- monoclinic Sc5ZrC4 [C2/m]: r2SCAN elastic constant (C46) -4.9 GPa
- monoclinic C8H7KO2Se [P21/c]: r²SCAN+rVV10 elastic constant (C46) -1.4 GPa
- tetragonal Ru2WAl [P4/mmm]: r2SCAN elastic constant (C11) 411 GPa, elastic constant (C12) 191 GPa, elastic constant (C13) 217 GPa, elastic constant (C33) 389 GPa, elastic constant (C44) 173 GPa, elastic constant (C66) 169 GPa
- Ba3WO6 [P-1]: r2SCAN elastic constant (C44) 12.7 GPa, elastic constant (C55) 39.5 GPa, elastic constant (C66) 42.4 GPa, elastic constant (C14) -5.6 GPa, elastic constant (C15) -10.1 GPa, elastic constant (C16) 5.0 GPa